Crystal; Case; Functional; Remark; Total resistivity (8 nm wide trench) [μΩ cm]; Total resistivity (10 nm wide trench) [μΩ cm]; Total resistivity (15 nm wide trench) [μΩ cm]; Total resistivity (20 nm wide trench) [μΩ cm]; Total resistivity (50 nm wide trench) [μΩ cm]
a polycrystalline fcc Al interconnect line with no liner; trench twice as deep as wide, 295 K, diffuse walls, grains as long as the conductor is wide; r2SCAN + a Boltzmann-Landauer line model; "not checked against measurements; some of the line model's inputs missed their lab checks"; 11.8; 9.90; 7.31; 6.01; 3.65
polycrystalline fluorite NiSi2 interconnect line with no liner; trench aspect ratio (depth:width) of 2, 295 K, walls fully diffuse, grain size = linewidth; r2SCAN + a Boltzmann-Landauer line model; "not checked against measurements; some of the line model's inputs missed their lab checks; the grain boundaries' resistance may not be converged"; 74.1; 61.5; 44.8; 36.4; 21.3